Calculated properties

Calculations on CuBeGaSe3 (Cm) with AMSET without the carriers' screening of phonons (r2SCAN's bands fitted to HSE06's, with spin-orbit coupling) yield a share of polar phonons in the pure crystal's scattering of electrons at 600 K of 91 %, a ratio of the best axis's peak power factor with electrons at 600 K by AMSET to the worst axis's at that doping of 4.5, a peak power factor with electrons at 600 K by AMSET along the best axis of 20.3 μW/(cm K²), a conductivity with 10¹⁹ electrons per cm³ at 600 K by AMSET of 158 S/cm and a mobility with 10¹⁹ electrons per cm³ at 600 K by AMSET of 99 cm²/(V s).